Crystal; Space group; Theory; Formation energy [eV/atom]
VWO4; Cmcm; r2SCAN+U; -2.3
monoclinic CoGa₂La₃; C2/c, No. 15; DFT (r2SCAN); -0.4
orthorhombic CsF₇Yb₂; Cmmm, No. 65; DFT (r2SCAN); -3.9
monoclinic Br₄Cl₃Rb₈; C2/m, No. 12; r2SCAN+rVV10; -1.9